First-principles data

rigid-ion Morse (force field) run on MgZn7O8 (Pm, No. 6), ε_[001] = -1.5%, uniaxial finished: strain energy per atom = 0.829 meV/atom, stress along the uniaxial loading direction (positive for tension) = -1.499 GPa
MACE-MPA-0 (machine-learned potential) run on WMoS4, sheet, -1.5% uniaxial strain along a shortest lattice vector finished: strain energy per atom = 3.164 meV/atom, uniaxial stress (tension positive) = -2.320 N/m
PET-MAD-S 1.6 (machine-learned potential) run on NiCu4 (C2/m, No. 12), (100)-plane biaxial strain: -0.5% finished: strain energy per atom = 0.453 meV/atom, mean in-plane stress (negative in compression) = -1.265 GPa
PET-OMat-S (machine-learned potential) run on In4Al3P3As4 (R3m, No. 160), (0001)-plane biaxial strain: -0.5% finished: strain energy per atom = 0.524 meV/atom, mean in-plane stress (negative in compression) = -0.662 GPa
PBE+D3(BJ) run on WMoS2Se2 (Cm, No. 8), (100)-plane biaxial strain: +1% finished: strain energy per atom = 2.686 meV/atom, mean in-plane stress (negative in compression) = 2.476 GPa
rSCAN run on Sr3AlNbO7 (I4mm), +0.5% biaxial strain in the (001) plane (remark: doubtful: it includes the strain energy of another functional's geometry) finished: strain energy per atom = -1.283 meV/atom
GGA-PBEsol run on NaCsGeCl6 (F-43m, No. 216), (110)-plane biaxial strain: +1.6% finished: strain energy per atom = 0.539 meV/atom, mean in-plane stress (negative in compression) = 0.416 GPa
PET-OMAD-S (machine-learned potential) run on Li7NbO6 (R3, No. 146), (10-10)-plane biaxial strain: +1% finished: strain energy per atom = 1.044 meV/atom, mean in-plane stress (negative in compression) = 1.781 GPa
CHGNet 0.3.0 (machine-learned potential) run on HfCo2Si (P4/mmm, No. 123), ε_[110] = +1%, uniaxial (remark: doubtful: it relaxed to a cell whose proportions differ from the given one's by over 8%) finished: strain energy per atom = 0.449 meV/atom, stress along the uniaxial loading direction (positive for tension) = 1.079 GPa
PET-OMat-S (machine-learned potential) run on WMoTe2S2, sheet, +4.8% biaxial strain in its plane finished: strain energy per atom = 51.86 meV/atom, average in-plane stress (tensile positive) = 4.527 N/m
GGA-PBEsol run on CdZnSnO4 (Imma), -1.5% uniaxial strain along [100] finished: strain energy per atom = 1.137 meV/atom, stress along the uniaxial loading direction (positive for tension) = -1.746 GPa
PET-OMAD-S (machine-learned potential) run on CsRbZrCl6 (F-43m, No. 216), ε_[110] = +0.8%, uniaxial finished: strain energy per atom = 0.098 meV/atom, stress along the uniaxial loading direction (positive for tension) = 0.120 GPa
PBE+D3 run on Bi6TeSe5 (P3m1, No. 156), (0001)-plane biaxial strain: -0.5% finished: strain energy per atom = 0.372 meV/atom, mean in-plane stress (negative in compression) = -0.384 GPa
Stillinger-Weber (force field) run on Zn8S5Se3 (P3m1, No. 156), ε_[1-100] = +1%, uniaxial finished: strain energy per atom = 0.543 meV/atom, stress along the uniaxial loading direction (positive for tension) = 0.850 GPa
GGA-PBEsol run on cubic SrSnO3 (Pm-3m), +2% uniaxial strain along [111], other dimensions held finished: strain energy per atom = 4.328 meV/atom, stress along the uniaxial loading direction (positive for tension) = 5.080 GPa
non-SCC DFTB (tight binding) run on low quartz (silicon dioxide), uniaxially strained by +2.25% along [0001], zero transverse strain finished: strain energy per atom = 1.311 meV/atom, stress along the uniaxial loading direction (positive for tension) = 1.515 GPa